First-principles data

- BiAsO4 (C2/c): DFT-r2SCAN formation energy from the elements -0.9 eV atom⁻¹ [experimental value: BiAsO4 (phase not stated): formation enthalpy = -795.21 kJ/mol (298.15 K)]
- tetragonal Pt2Fe (I4/mmm, No. 139): DFT-r2SCAN formation energy from the elements -0.3 eV atom⁻¹